La2MnO6Ru [P21/c] was studied in r2SCAN+U, where its total magnetic moment per atom equals 0.30 μB per atom.
LiO2Sm [Pnma] was studied in DFT-r2SCAN, where its cell volume per atom equals 11.9 Å^3/atom.
Within r2SCAN+rVV10, Cl3CsZn [Pm-3m] is found to have a cell volume per atom of 24.6 Å^3/atom.
Within DFT-r2SCAN, AgKMoS4 [I-4] is found to have a cell volume per atom of 26.6 Å^3/atom.
Within DFT-r2SCAN, AuSn2Sr [Cmcm] is found to have a ΔH_f of -0.60 eV/atom.
Within r2SCAN+U, NiO4Te [P21/c] is found to have a calculated direct band gap of 1.77 eV.
rock-salt NV [Fm-3m] was studied in DFT-r2SCAN, where its largest local moment equals 1.05 Bohr magnetons, its magnetic polarization J equals 0.00 T, its absolute DOS spin polarization at E_F equals 0.0 % and its energetic preference for ferromagnetism over the lowest-lying alternative ordering equals -141 meV per magnetic atom.
Within DFT-r2SCAN, YNi4CuP3 [Cmcm] is found to have a density ρ of 6.76 g/cm3, an energy above the lowest-energy combination of other phases of 47 meV per atom, an E_coh of 4.82 eV/atom and a total density of states (TDOS) at E_F of 0.43 per eV per atom.
Ag3O8P2Ra [C2/m] was studied in DFT-r2SCAN, where its ΔH_f equals -1.82 eV/atom.
FMn2O2 [Imma] was studied in DFT-r2SCAN, where its cell volume per atom equals 11.0 Å^3/atom.
CsFeO8S2 [P-3] was studied in r2SCAN+U, where its density ρ equals 3.43 g/cm3.
Within r2SCAN+rVV10, AgBiCl6 [R-3] is found to have a ΔH_f of -0.76 eV/atom.